r2SCAN+rVV10 predicts that BiI$_6$Ir (#5) has a VBM-referenced center of mass of the occupied I 5p partial DOS of -2.31 eV. r2SCAN+rVV10 gives Am2AtBr3 (P63mc) a VBM-referenced center of mass of the occupied Br 4p partial DOS of -4.86 eV.